LDA run on MgAuIn (space group F-43m) (remark: without LO-TO splitting) finished: highest Γ-point phonon frequency = 213 1/cm
vdW-DF-C09 run on Ru2Ni (space group I4/mmm), on the lattice of Ru2Pt finished: calculated E_gap = 0.00 eV
sX-LDA run on ScInN2 (space group P-4m2), +1.5% [001] uniaxial strain finished: calculated E_gap = 1.83 eV
HSE06 run on Mg6S5Se (space group C2/m) finished: calculated E_gap = 3.53 eV
PBEsol run on Ca2Ni3Sn (space group R-3m) finished: elastic stiffness constant C33 = 167.0 GPa, elastic stiffness constant C44 = 27.94 GPa, ħω_p (directional average) = 4.115 eV, ab-plane unscreened plasma frequency = 3.287 eV, c-axis unscreened plasma energy = 5.404 eV, product of resistivity and electron mean free path, averaged over directions = 12.96 10⁻¹⁶ Ω m²
r2SCAN run on Ag2GaO4 (space group I41/a) finished: average DOS within approximately ±0.4 eV of the Fermi level = 0.497 states/eV per atom, ω_max(Γ) of the simulation cell = 579.8 1/cm
PET-MAD-S 1.6 (machine-learned potential) run on Cs3KRb2Au3Cl3 (space group Cm) finished: polycrystalline shear wave velocity = 1.239 km s⁻¹, Debye temperature Θ_D from the average sound velocity = 119.4 K
PBEsol run on CaCrMnP2 (space group I-4m2), +3% biaxial strain in the (100) plane, other dimensions held finished: average DOS within approximately ±0.2 eV of the Fermi level = 0.629 states/eV per atom, spin polarisation of the electronic states near the Fermi level = -23.70 %, maximum site-projected spin moment = 1.650 Bohr magnetons, strain energy = 16.93 meV/atom, direction-averaged in-plane stress σ_ip (positive for tension) = 5.514 GPa
WC run on CrRu3 (space group Pm-3m) finished: average volume per atom = 13.0 Å³ per atom
HSE06 run on SnPS3 (space group R-3), -3% [11-20] uniaxial strain (remark: doubtful: the cells may differ in a second way, such as a distortion that only some of them made, so their differences needn't come from the stated change) finished: calculated smallest valence-to-conduction band gap at the same k-point = 2.248 eV
PBEsol run on germanium (space group Cmcm) finished: bulk elastic modulus = 59 GPa [expt.: Ge (diamond, Fd-3m): bulk modulus = 75 GPa (single crystal, adiabatic)]
PET-MAD-S 1.6 (machine-learned potential) run on In2GaAlSb3As (space group P1), +1% (001) biaxial strain (remark: without LO-TO splitting) finished: highest Γ-point phonon frequency = 320 1/cm
r2SCAN run on In6GaP3As4 (space group R3m) (remark: without LO-TO splitting) finished: highest Γ-point phonon frequency = 352 1/cm
HSE06 run on MoWV8 (space group P-1) finished: average DOS within approximately ±0.4 eV of the Fermi level = 0.974 states/eV per atom, ΔE_mix vs. I4/m MoV4 and I4/m WV4 = 0.438 meV/atom
MACE-MPA-0 (machine-learned potential) run on K2CaCl4 (space group C2/m), +1% biaxial strain in the (010) plane finished: strain energy = 0.565 meV/atom, direction-averaged in-plane stress σ_ip (positive for tension) = 0.287 GPa
rVV10 run on Li2RuBr6 (space group R-3) finished: lowest zone-centre optic mode frequency (negative when imaginary) = 60.09 1/cm
PBEsol run on WTa2Al (space group P42/mmc) finished: average volume per atom = 16.4 Å³ per atom
PBEsol run on CaMgSn2O6 (space group R3) finished: modulus of rigidity (Hill average) = 65.21 GPa, polycrystalline Young's modulus (Hill) = 168.7 GPa, ω_max(Γ) of the simulation cell = 622.5 1/cm, ΔE_mix vs. R-3 CaSnO3 and R-3 MgSnO3 = 12.05 meV/atom, isotropic Poisson ratio (VRH) = 0.293, longitudinal sound speed in the polycrystalline material = 6.431 km s⁻¹
PBEsol run on LiMgSb (space group P63mc) finished: ε(0) = 18.4
PBEsol+U run on HfZrCo2As2 (space group P-4m2) finished: elastic stiffness constant C13 = 106.2 GPa, elastic stiffness constant C33 = 311.8 GPa, elastic stiffness constant C44 = 86.44 GPa, isotropic Poisson ratio (VRH) = 0.275, longitudinal sound speed in the polycrystalline material = 5.593 km s⁻¹, polycrystalline shear wave velocity = 3.118 km s⁻¹
PET-OMat-S (machine-learned potential) run on WCoRu (space group Imm2) finished: lowest zone-centre optic mode frequency (negative when imaginary) = 93.50 1/cm
GAM run on Mg3Al2O6 (space group R3m) (remark: doubtful: it includes the strain energy of another functional's geometry) finished: heat of formation = -2.24 eV per atom
optB86b-vdW run on Sc2Ti2SiGe (space group Imma) finished: average DOS within approximately ±0.4 eV of the Fermi level = 0.909 states/eV per atom, ΔE_mix vs. P4/nmm ScTiSi and P4/nmm ScTiGe = 0.547 meV/atom
r2SCAN run on Ca2Ir3As (space group R-3m) (remark: without LO-TO splitting) finished: highest Γ-point phonon frequency = 258 1/cm
SevenNet-l3i5 (machine-learned potential) run on LaPd2GeSi (space group I4mm) (remark: without LO-TO splitting) finished: highest Γ-point phonon frequency = 306 1/cm
PBEsol run on TiBiS2 (space group P-6m2), [11-20], [0001] shear strain component = +1.8% finished: average DOS within approximately ±0.2 eV of the Fermi level = 0.658 states/eV per atom, spin polarisation of the electronic states near the Fermi level = -3.68 %, maximum site-projected spin moment = 0.247 Bohr magnetons, strain energy = 0.124 meV/atom, shear stress τ = 0.111 GPa
r2SCAN run on Ag4Au4Ge (space group I4/mmm) finished: average volume per atom = 17.4 Å³ per atom
PBEsol run on Sr3Ca2Bi2O2 (space group P-4m2) finished: m_e* = 0.17 m_0
HSE06 run on TaPt (space group Pmma) (remark: doubtful: the average over energy may be far from the value at the Fermi level itself, and can even change the other way) finished: average DOS within approximately ±0.2 eV of the Fermi level = 0.625 states/eV per atom
PBEsol run on Cr3Al (space group Fm-3m), at the lattice parameters of Co3Al (remark: doubtful) finished: spin polarisation of the electronic states near the Fermi level = -20.40 %
HSE06 run on Ti2GaC (space group R3m) finished: lowest zone-centre optic mode frequency (negative when imaginary) = 118.1 1/cm
r2SCAN run on CaLa2Ir (space group R3m), at 4 gigapascals finished: average volume per atom = 32.9 Å³ per atom